Computed values

SiH(NMe2)3 adsorbed on chlorinated monoclinic HfO2(-111), with 2.3 terminal Cl and 6.9 bridging Cl per nm², 0.76 intact molecules per nm² by r2SCAN+rVV10 -> deformation energy of the surface 0.02 eV, energy cost of distorting the adsorbate from its free geometry to its adsorbed geometry 0.04 eV, interaction energy of the deformed adsorbate and surface -0.71 eV, change in nonlocal dispersion energy on adsorption -0.51 eV
Ge–H bond cleavage by F⁻ in the germanium cluster model GeH₂(GeH₃)–H in aqueous solution, 3 additional explicit water molecules, 1 M etchant, direct pathway without adduct formation by DLPNO-CCSD(T)/CBS//B3LYP-D4 plus ωB97M-V/SMD solvation (remark: this method missed its lab check; ωB97M-V's barriers for Ge and SiGe are far above those from measured etch rates) -> effective activation Gibbs energy at 25 °C (maximum rise above the lowest preceding minimum, reactants included) 191.7 kJ/mol, log10(k_Eyring/s⁻¹) per bond at 25 °C with 1 mol/L etchant -20.8